Computed values

compound  space group  case  experimental value  theory  remark  result
Zn5SSe4  R3m  +1% biaxial strain in the (0001) plane, other dimensions held  -  PBE+D3(BJ)  -  hole effective mass m_h* harmonically averaged over directions 0.261 m0
MgZn4Se5  R3m  -  -  DFT-PBEsol  -  hole effective mass m_h* harmonically averaged over directions 0.263 m0
Ca3Ga2O5Cl2  #139  -  -  DFT (LDA)  -  hole effective mass m_h* harmonically averaged over directions 1.397 m0
In2SeS  -  sheet, +2% uniaxial strain in its plane, at right angles to a shortest lattice vector  -  DFT (LDA)  doubtful  hole effective mass m_h* harmonically averaged over directions 2.877 m0
MgSn5O6  P4mm  -  -  PBE+D3  -  hole effective mass m_h* harmonically averaged over directions 1.295 m0
ordered AlSb0.5As0.5  #115  -  -  DFT-PBE  -  hole effective mass m_h* harmonically averaged over directions 0.177 m0; G_Hill 33.40 GPa; modulus of elasticity (Hill average) 83.83 GPa; C11 107.6 GPa; C12 21.96 GPa
alpha-GeTe  R3m  +1.5% biaxial strain in the (0001) plane  GeTe (R3m): hole mass 0.3 m_e (2e+20 carriers per cm³, density-of-states)  DFT-PBEsol  doubtful  hole effective mass m_h* harmonically averaged over directions 0.151 m0
Bi2ZrWO8  #5  biaxially strained by +2.4% in the (010) plane, cell otherwise fixed  -  DFT-PBEsol  -  hole effective mass m_h* harmonically averaged over directions 0.807 m0; total energy per atom referenced to zero strain 14.61 meV per atom; average of the two in-plane principal stresses (tension taken as positive) 7.358 GPa
3R-MoSSe  #160  -2% [11-20] uniaxial strain  -  PBE+D3(BJ)  -  hole effective mass m_h* harmonically averaged over directions 0.813 m0; total energy per atom referenced to zero strain 4.852 meV per atom; uniaxial stress (tension positive) -4.209 GPa
BaSnHf2O6  #25  biaxially strained by +1.6% in the (001) plane, cell otherwise fixed  -  GLLB-SC  doubtful  hole effective mass m_h* harmonically averaged over directions 2.316 m0
GeHfO4  #113  -  -  DFT-r2SCAN  -  hole effective mass m_h* harmonically averaged over directions 1.892 m0
GeC  #156  biaxially strained by -4.5% in the (0001) plane, cell otherwise fixed  -  GFN1-xTB (tight binding)  -  hole effective mass m_h* harmonically averaged over directions 0.655 m0; total energy per atom referenced to zero strain 71.89 meV per atom; average of the two in-plane principal stresses (tension taken as positive) -22.79 GPa
InBN2  #156  -  -  DFT-PBE  -  hole effective mass m_h* harmonically averaged over directions 0.233 m0
Tl2Na3Ag3Se4  Cm  -  -  AM05  -  hole effective mass m_h* harmonically averaged over directions 0.931 m0
ordered Sr0.5Ba0.5TiO3  #38  -  -  PBEsol+U  doubtful  hole effective mass m_h* harmonically averaged over directions 1.276 m0
Ba2SrTi3O9  #65  -0.8% [100] uniaxial strain  -  DFT-r2SCAN  doubtful  hole effective mass m_h* harmonically averaged over directions 1.178 m0